First-principles data

1. Ba2LuBiAu2Te6 (C2/m): PBEsol formation enthalpy -0.93 eV/atom